Simulation summary

tetragonal HfIr2In (space group P4/mmm)
functional: r2SCAN
formation energy per atom: -0.67 eV/atom

cubic IrRh7 (space group Fm-3m)
functional: r2SCAN
formation energy per atom: -0.01 eV/atom

tetragonal Ag3Zn (space group I4/mmm)
functional: HSE06
formation energy per atom: -0.03 eV/atom

monoclinic Mg2ScPd2 (space group C2/m)
functional: MS-B86bl
formation energy per atom: -0.64 eV/atom